Simulation summary

Calculations on amorphous Al60Si22Hf18 oxynitride with 46% N with DFT-r2SCAN (remark: a learned potential made the glass) yield a static dielectric constant of 11.576.

With DFT-r2SCAN, we obtain for melt-quenched amorphous Ge-Se-S (34 at.% Se and 28 at.% S, balance Ge) (remark: a learned potential made the glass) a static dielectric constant of 9.635.

Calculations on melt-quenched amorphous tin indium silicon gallium oxide (Sn0.5In0.18Si0.18Ga0.14O1.84) with DFT-r2SCAN (remark: a learned potential made the glass) yield a static dielectric constant of 12.106.

With DFT-r2SCAN, we obtain for melt-quenched amorphous Te-As-Ge (24 at.% As and 13 at.% Ge, balance Te) (remark: a learned potential made the glass) a static dielectric constant of 21.276.

Calculations on melt-quenched amorphous Hf-Si-O (cation ratio Hf:Si = 59:41) with DFT-r2SCAN (remark: a learned potential made the glass) yield a static dielectric constant of 11.457.

Calculations on melt-quenched amorphous aluminum tantalum zirconium oxide (Al0.51Ta0.25Zr0.24O1.87) with DFT-r2SCAN (remark: a learned potential made the glass) yield a static dielectric constant of 14.438.

Calculations on melt-quenched amorphous tantalum hafnium niobium oxide (Ta0.67Hf0.23Nb0.1O2.385) with DFT-r2SCAN (remark: a learned potential made the glass) yield a static dielectric constant of 18.390.

Calculations on melt-quenched amorphous hafnium silicon yttrium oxide (Hf0.69Si0.23Y0.08O1.96) with DFT-r2SCAN (remark: a learned potential made the glass) yield a static dielectric constant of 14.999.

With DFT-r2SCAN, we obtain for melt-quenched amorphous ITO (In:Sn = 70:30) (remark: a learned potential made the glass) a static dielectric constant of 15.250.

Calculations on melt-quenched amorphous silicon lanthanum aluminum oxide (Si0.56La0.29Al0.15O1.78) with DFT-r2SCAN (remark: a learned potential made the glass) yield a static dielectric constant of 10.126.

Calculations on melt-quenched amorphous tin gallium aluminum oxide (Sn0.65Ga0.23Al0.12O1.825) with DFT-r2SCAN (remark: a learned potential made the glass) yield a static dielectric constant of 12.734.

Calculations on melt-quenched amorphous Ge-Te-Se (28 at.% Te and 26 at.% Se, balance Ge) with DFT-r2SCAN (remark: a learned potential made the glass) yield a static dielectric constant of 24.373.

Calculations on amorphous Si63Al37 oxynitride with 54% N with DFT-r2SCAN (remark: a learned potential made the glass) yield a static dielectric constant of 7.864.

Calculations on melt-quenched amorphous silicon aluminum yttrium oxide (Si0.48Al0.32Y0.2O1.74) with DFT-r2SCAN (remark: a learned potential made the glass) yield a static dielectric constant of 7.638.

With DFT-r2SCAN, we obtain for melt-quenched amorphous B0.773C0.125N0.102:H (12 at.% H, 2.025 g/cc) (remark: a learned potential made the glass) a static dielectric constant of 11.983.

With DFT-r2SCAN, we obtain for melt-quenched amorphous Se-Te-As (19 at.% Te and 18 at.% As, balance Se) (remark: a learned potential made the glass) a static dielectric constant of 13.527.

Calculations on melt-quenched amorphous ZTO (Sn:Zn = 78:22) with DFT-r2SCAN (remark: a learned potential made the glass) yield a static dielectric constant of 14.074.

With DFT-r2SCAN, we obtain for melt-quenched amorphous IGZO (In:Zn:Ga = 58:24:18) (remark: a learned potential made the glass) a static dielectric constant of 14.733.

Calculations on melt-quenched amorphous S-As (41 at.% As, balance S) with DFT-r2SCAN (remark: a learned potential made the glass) yield a static dielectric constant of 9.357.

With DFT-r2SCAN, we obtain for melt-quenched amorphous SiAlCaON (36.5 at.% Si, 2.9 at.% Al, 2.5 at.% Ca, 13.9 at.% O and 44.1 at.% N) (remark: a learned potential made the glass) a static dielectric constant of 8.583.

With DFT-r2SCAN, we obtain for amorphous B78H22 at 2.230 g/cm³ (remark: a learned potential made the glass) a static dielectric constant of 16.631.

With DFT-r2SCAN, we obtain for glassy zirconium strontium oxynitride (Sr/(Zr+Sr) = 0.3, N/(N+O) = 0.2) (remark: a learned potential made the glass) a static dielectric constant of 21.806.

With DFT-r2SCAN, we obtain for amorphous Hf72Zr17Ti11 oxide (remark: a learned potential made the glass) a static dielectric constant of 21.546.

With DFT-r2SCAN, we obtain for melt-quenched amorphous Si-Al-P-O (cation ratio Si:Al:P = 82:10:8) (remark: a learned potential made the glass) a static dielectric constant of 4.056.